{"compound": "amorphous silicon lanthanum zirconium oxide (Si0.39La0.31Zr0.3O1.845)", "method": "r2SCAN+rVV10", "remark": "a learned potential made the glass", "harmonic heat capacity (500 K) [J/(g K)]": 0.550, "harmonic heat capacity (600 K) [J/(g K)]": 0.574}